Calculated properties

formula	case	theory	e²qQ/h of ²⁷Al [MHz]	Voronoi atomic spin population ρ [electrons]
alpha-alumina	pair made of a carbon atom occupying an oxygen lattice site and the oxygen vacancy, charge +1, spin 1/2, about C1 symmetry, nucleus: Al with 5 O at 1.84 to 2.06 Å and 1 C at 2.08 Å, 2.08 Å from the atom with the most spin	r²SCAN on HSE06 geometries	-6.04	0.041